Calculated properties

crystal  system  functional  remark  result
wurtzite ZnO with Na on 16.7% of the cation sites and Ga on 16.7% of the cation sites  stress-free, one quasi-random Zn32Na8Ga8O48 cell  DFT (LDA)  not checked against measurements  lattice constant a 3.237 Å; lattice constant c 5.181 Å
an intermediate of the gas-phase protolysis NbI5 + N2H4 → Nb(NH2NH)I4 + HI  singlet, whose only reacting bonds are the old H-N and the new Nb-N  r2SCAN-D4//ωB97X-D3(BJ)  not checked against measurements  enthalpy at 298 K relative to the separated reactants -82.8 kJ/mol